Calculated properties

* Lu₂NO [Imma]: PBEsol formation energy -2.45 eV per atom
* Ni5TiS2 [I4/mmm]: N12 (remark: doubtful: it includes the strain energy of another functional's geometry) formation energy -0.43 eV per atom
* PtAg₃ [I4/mmm]: BLYP formation energy -0.01 eV per atom
* Sr4MgS5 [I4/mmm]: AM05 (remark: doubtful: it includes the strain energy of another functional's geometry) formation energy -2.08 eV per atom
* Ca₂ScVO₆ [P4/mmm]: PBEsol formation energy -2.91 eV per atom
* La₂Pt₈NiPd [P6₃/mmc]: r²SCAN+rVV10 formation energy -0.75 eV per atom
* Ti₅WCo₄ [P4/mmm]: PET-OMat-S (machine-learned potential) formation energy -0.31 eV per atom
* BaLiSeF [P4/nmm]: HSE06 formation energy -2.65 eV per atom
* SrCaLa₄O₈ [Amm2]: r2SCAN formation energy -3.46 eV per atom
* cesium silicofluoride [Fm-3m]: PBEsol formation energy -3.21 eV per atom; vs observed: formation enthalpy -2801 kJ/mol, or -3.226 eV/atom (298 K)
* BaCaHg₂As₂ [P-3m1]: HSE06 (remark: doubtful: it includes the strain energy of another functional's geometry) formation energy -0.67 eV per atom
* ScSH [P-6m2]: PBEsol formation energy -1.50 eV per atom
* InAl3N2Sb2 [Cmm2]: BEEF-vdW formation energy -0.26 eV per atom
* RbCuZnS2 [Cmme]: TM formation energy -0.78 eV per atom
* W₂Mo₃Ni [Pmmm]: HSE06 formation energy 0.45 eV per atom
* C₆H₇FO₃ [P1]: r²SCAN+D3(BJ) formation energy -0.40 eV per atom
* FeNi₂Au [R-3m]: PBEsol formation energy 0.12 eV per atom
* ordered W₀.₂₅Mo₀.₇₅ [P2₁/m]: r2SCAN formation energy 0.37 eV per atom
* Tl₂RhCl₂Br₄ [C2/m]: PBEsol formation energy -0.74 eV per atom
* SrCu2O3 [Pmmn]: LDA (remark: doubtful: it includes the strain energy of another functional's geometry) formation energy -1.62 eV per atom
* MgCdHg₂S₄ [P3m1]: MACE-MPA-0 (machine-learned potential) formation energy -0.58 eV per atom
* ScTiMn₂ [P4/mmm]: r²SCAN-L (remark: doubtful: it includes the strain energy of another functional's geometry) formation energy -0.10 eV per atom
* Tl2BaPtO4 [I-4m2]: r2SCAN (remark: doubtful: a missing or small moment may come from starting with too little spin, or none) formation energy -1.17 eV per atom
* BAl2N2As [P3m1]: RPA@r²SCAN formation energy -0.98 eV per atom